Relaxed structures from a DFT study of an ordered monolayer of the phosphonic acid C12H27O3P (R-PO(OH)2 → RPO3H* + ½ H2, R = dodecyl) on bare Co(0001)

They can include metastable forms, forms that only their symmetry keeps from distorting, and reference structures, such as a clean host or a free molecule. Many lattices were held, and may come from another functional. Learned potentials proposed many of the starting structures, and made any amorphous part.

A slab (12 C, 16 Co, 26 H, 3 O and 1 P atoms, net moment 26.6 μB), relaxed in rev-vdW-DF2 with the first 8 atoms held:
58
Lattice="-4.9267 0 0 0 -4.2666 0 0 0 42" pbc="T T F"
Co -2.463 -2.844 1
Co 0 -2.844 1
Co -3.695 -0.711 1
Co -1.232 -0.711 1
Co -3.695 -3.555 3.001
Co -1.232 -3.555 3.001
Co -2.463 -1.422 3.001
Co 0 -1.422 3.001
Co -4.925 -2.838 5.025
Co -2.474 -2.838 5.042
Co -1.246 -0.722 5.035
Co -3.683 -0.712 5.051
Co -1.244 -3.549 6.927
Co -3.72 -3.558 6.974
Co -2.455 -1.453 7.045
Co -0.012 -1.4 6.962
O -4.547 -4.243 8.719
O -2.622 -1.589 9.129
P -3.566 -0.547 9.78
H -2.572 -2.832 9.856
O -2.695 -3.691 10.446
H -0.059 -2.181 10.776
C -4.545 -1.231 11.131
H -0.462 -0.526 11.256
H -2.924 -2.092 12.295
C -3.783 -1.416 12.449
H -3.367 -0.444 12.769
H -0.209 -2.928 13.216
C -4.671 -1.981 13.559
H -0.584 -1.285 13.755
H -3.061 -2.935 14.641
C -3.895 -2.235 14.851
H -3.417 -1.291 15.183
H -0.319 -3.727 15.65
C -4.748 -2.795 15.988
H -0.639 -2.085 16.224
H -3.119 -3.79 17.008
C -3.939 -3.085 17.252
H -3.442 -2.153 17.59
H -0.351 -0.317 18.058
C -4.771 -3.658 18.398
H -0.656 -2.949 18.657
H -3.131 -0.404 19.382
C -3.944 -3.965 19.646
H -3.438 -3.04 19.988
H -0.352 -1.2 20.452
C -4.765 -0.281 20.797
H -0.644 -3.838 21.07
H -3.122 -1.313 21.757
C -3.927 -0.603 22.034
H -3.41 -3.951 22.377
H -0.335 -2.1 22.839
C -4.74 -1.188 23.189
H -0.611 -0.475 23.472
H -3.082 -2.229 24.152
C -3.885 -1.519 24.412
H -3.405 -0.613 24.817
H -4.485 -1.971 25.218
